Calculated properties

[DFT (PBEsol)] Ga2InScO6 (No. 164) (remark: without LO-TO splitting): maximum zone-center phonon frequency (no LO-TO splitting) = 667 cm⁻¹
[PET-OMAD-S (machine-learned potential)] MoTaN2 (No. 156) (remark: without LO-TO splitting): maximum zone-center phonon frequency (no LO-TO splitting) = 686 cm⁻¹
[SevenNet-l3i5 (machine-learned potential)] Ga5InAs6 (No. 157) (remark: without LO-TO splitting): maximum zone-center phonon frequency (no LO-TO splitting) = 228 cm⁻¹
[PET-OMAD-S (machine-learned potential)] Hf5CN4 (No. 87) (remark: without LO-TO splitting): maximum zone-center phonon frequency (no LO-TO splitting) = 630 cm⁻¹
[Stillinger-Weber (force field)] Cd3HgZnTe5 (Cm) (remark: without LO-TO splitting): maximum zone-center phonon frequency (no LO-TO splitting) = 256 cm⁻¹
[PET-OMat-S (machine-learned potential)] Pb5S4Te (C2/m) (remark: without LO-TO splitting): maximum zone-center phonon frequency (no LO-TO splitting) = 205 cm⁻¹
[DFT (PBEsol)] InGa3C3 (P-6m2) (remark: without LO-TO splitting): maximum zone-center phonon frequency (no LO-TO splitting) = 672 cm⁻¹
[DFT (PBEsol)] SnGe2SeTe2 (No. 156) (remark: without LO-TO splitting): maximum zone-center phonon frequency (no LO-TO splitting) = 170 cm⁻¹
[SevenNet-0 (machine-learned potential)] Sr2HfTiO6 (I4/m) (remark: without LO-TO splitting): maximum zone-center phonon frequency (no LO-TO splitting) = 793 cm⁻¹
[SevenNet-0+D3(BJ) (machine-learned potential)] Sn2GeSe6 (No. 162) (remark: without LO-TO splitting): maximum zone-center phonon frequency (no LO-TO splitting) = 207 cm⁻¹
[MACE-MPA-0 (machine-learned potential)] Al5Cu2Ag2Ni (No. 8) (remark: without LO-TO splitting): maximum zone-center phonon frequency (no LO-TO splitting) = 331 cm⁻¹
[MACE-MPA-0 (machine-learned potential)] Al2CuNi (No. 123) (remark: without LO-TO splitting): maximum zone-center phonon frequency (no LO-TO splitting) = 328 cm⁻¹